{"formula": "SnS2", "sg": "P-3m1", "case": "1T polytype, in tension along [2-1-10], other stresses relaxed", "xc": "r²SCAN+rVV10", "gap between the layers (at 12.5% tensile strain) [Å]": 2.881, "gap between the layers (at 15% tensile strain) [Å]": 2.842}
{"formula": "hexagonal C", "sg": "P6₃/mmc", "case": "graphitic lattice, stretched along [0001], otherwise stress-free", "xc": "r²SCAN+rVV10", "gap between the layers (at 0% tensile strain) [Å]": 3.333, "gap between the layers (at 1% tensile strain) [Å]": 3.367, "gap between the layers (at 2.5% tensile strain) [Å]": 3.417, "gap between the layers (at 5% tensile strain) [Å]": 3.500, "gap between the layers (at 7.5% tensile strain) [Å]": 3.583, "gap between the layers (at 10% tensile strain) [Å]": 3.667}